Simulation summary

Calculations on a sheet of Pb₄S₂TeSe with LDA (remark: doubtful) yield an electron affinity (EA) of 3.42 eV.

Calculations on the (110) face of Ti₄Ru₅Sn (space group P4/mmm) (film thickness 6.5 Å) with HSE06 yield a WF of 4.65 eV.

With TM, we obtain for SrCaZr₂O₆ (space group I-42m) an enthalpy of mixing ΔH_mix from the I4/mcm end members SrZrO₃ and CaZrO₃ of -0.782 meV/atom.

With r2SCAN+SOC, we obtain for Nb6WPt (space group I4/mmm) an average DOS within approximately ±0.2 eV of the Fermi level of 0.723 states/eV per atom.